DFT results

At the r2SCAN level, BaMg₃TiN₄ [Cm, no. 8] (at 600 K) shows a cubic anharmonicity of the forces at classical thermal amplitudes as a percentage of the harmonic term of 21, a four-phonon percentage of the total scattering rate of heat-carrying phonons of 9 and a percentage contribution of tunneling to thermal conductivity of 10.

According to r2SCAN, CdSeO₃ [Pnma, no. 62] (at 600 K) has a cubic anharmonicity of the forces at classical thermal amplitudes as a percentage of the harmonic term of 22, a four-phonon percentage of the total scattering rate of heat-carrying phonons of 13 and a percentage contribution of tunneling to thermal conductivity of 21.

According to r2SCAN, MgCo2S4 [Fd-3m] (at 600 K) has a cubic anharmonicity of the forces at classical thermal amplitudes as a percentage of the harmonic term of 20, a four-phonon percentage of the total scattering rate of heat-carrying phonons of 8 and a percentage contribution of tunneling to thermal conductivity of 4.

At the r2SCAN level, PdGaCrO6 [P42nm] (at 600 K) shows a cubic anharmonicity of the forces at classical thermal amplitudes as a percentage of the harmonic term of 19, a four-phonon percentage of the total scattering rate of heat-carrying phonons of 9 and a percentage contribution of tunneling to thermal conductivity of 10.

According to r2SCAN, Li2CdSiO4 [Pnma] (at 300 K) has a cubic anharmonicity of the forces at classical thermal amplitudes as a percentage of the harmonic term of 17, a four-phonon percentage of the total scattering rate of heat-carrying phonons of 9 and a percentage contribution of tunneling to thermal conductivity of 6.

According to r²SCAN+rVV10, BaSrMgAs2 [Cmc21] (at 600 K) has a cubic anharmonicity of the forces at classical thermal amplitudes as a percentage of the harmonic term of 25, a four-phonon percentage of the total scattering rate of heat-carrying phonons of 8 and a percentage contribution of tunneling to thermal conductivity of 10.

At the r2SCAN level, Sr₄OF₆ [P4₂/nmc, no. 137] (at 300 K) shows a cubic anharmonicity of the forces at classical thermal amplitudes as a percentage of the harmonic term of 21, a four-phonon percentage of the total scattering rate of heat-carrying phonons of 6 and a percentage contribution of tunneling to thermal conductivity of 8.

At the r²SCAN+rVV10 level, LuSBr [Pmmn, no. 59] (at 600 K) shows a cubic anharmonicity of the forces at classical thermal amplitudes as a percentage of the harmonic term of 26, a four-phonon percentage of the total scattering rate of heat-carrying phonons of 28 and a percentage contribution of tunneling to thermal conductivity of 5.